First-principles data

Compound	Symmetry	Case	Method	Remark	Result
WC (tungsten monocarbide)	P-6m2, No. 187	vacancy-assisted Ta migration, substitutional on the W site, paired with V_W	DFT (r2SCAN)	-	Bader charge of Ta (in the lowest state) 1.89 e; magnetic moment of Ta (in the lowest state) 0 μB; relaxation volume (in the lowest state) -0.4 Å³; shortest Ta-C distance (in the lowest state) 2.19 Å; shortest Ta-W distance (in the lowest state) 2.84 Å
Ta on Zr's site in amorphous ZrB2	-	mean over sites	DFT (r2SCAN)	a learned potential made the glass	Bader charge of Ta 1.19 e; Bader volume of Ta 14.8 Å³; magnetic moment of Ta 0 μB; distance from Ta to its nearest atom 2.32 Å
TaN(100) (cubic, clean, distorted)	-	surface Ta atom (bonded to H and 5 N; 0.6 Å below the adsorbate-free surface's top heavy atom) beside intact adsorbed SiH(NMe2)3, adsorbed at an areal density of 0.65/nm²	r²SCAN on r²SCAN+rVV10 geometries	the thin slab distorts; the surface is metastable, as it has a lower form	Bader charge of Ta (ground state) 1.67 e; Bader charge of Ta (with the core hole, counting its charge) 1.18 e
bare Ta(110)	-	surface Ta atom (bonded to 9 Ta, and to N of the adsorbate; 0.1 Å above the adsorbate-free surface's top heavy atom) beside reacted NO (split into N (on Ta) and O (on Ta)), coverage 0.81 per nm²	r²SCAN on r²SCAN+rVV10 geometries	other products may be lower	Bader charge of Ta (ground state) 0.34 e; Bader charge of Ta (with the core hole, counting its charge) -0.31 e